According to transition-state theory on rev-vdW-DF2//r2SCAN+rVV10, the reaction HfCl4 → HfCl3* + Cl* at a full inhibitor layer of pyridine (bound by pyridine → C5H4N* + ½ H2; 4.6 per nm²), less one molecule per cell, on clean Mo(110) surface (10 Pa gas pressure, 1.54 nm² cell) (remark: not checked against measurements; an unconfirmed saddle; the inhibitors move aside, over an unknown barrier; the product can fall back, so it assumes a further step that takes 1 s; with estimated vibrations) has a log10 of the site-normalized net reaction rate in s⁻¹ at 150 °C, with competing channels neglected of -4.9, a log10 of the site-normalized net reaction rate in s⁻¹ at 250 °C, with competing channels neglected of -6.3 and a log10 of the site-normalized net reaction rate in s⁻¹ at 350 °C, with competing channels neglected of -7.4.
At the LAK on r2SCAN geometries level, an O atom (neighbours Ga at 1.86 Å (which has 4 O), Zn at 1.97 Å (4 O), In at 2.10 Å (4 O); 3.23 Å from the defect) at an O vacancy (charge +1; the missing O was bonded to 2 In and 1 Ga; nearest metals In at 2.1 Å, In at 2.2 Å, Ga at 3.0 Å, In at 3.2 Å and Ga at 3.5 Å) in amorphous InGaZnO4 (remark: not checked against measurements; a learned potential made the glass; it may ionize in a larger cell; this form is never the stable one in HSE06) shows a ¹⁷O isotropic hyperfine coupling constant of -42.1 MHz, a smallest-magnitude principal component of the oxygen-17 hyperfine interaction of -32.5 MHz, a ¹⁷O hyperfine principal value (intermediate in magnitude) of -32.9 MHz and a principal ¹⁷O hyperfine coupling constant of largest magnitude of -60.9 MHz.